{"formula": "GaF3(01-12) at its sixfold site", "case": "reaction GaBr2* + F* + SiBr4(g) → GaBr3* + SiFBr3(g) at a top Ga atom (originally bonded to 6 F), 2.01 nm² cell", "xc": "RPBE//r2SCAN+rVV10", "remark": "not checked against measurements; a state may be metastable", "reaction energy of the ligand's uptake [eV]": 0.17}
{"formula": "AlN", "case": "Mg(Al)–Li(Al) complex, charge 0, spin 3/2, about Cs symmetry, nucleus: N with 3 Al at 1.89 to 1.92 Å and 1 Li at 2.12 Å, 3.46 Å from the atom with the most spin, mean of 2 alike", "xc": "r2SCAN on HSE06 geometries", "remark": "in a test radical the isotropic part was over 25% off the all-electron value", "isotropic ¹⁴N hyperfine coupling a [MHz]": 13.0, "axial ¹⁴N hyperfine coupling b (A∥ = a + 2b) [MHz]": 10.9}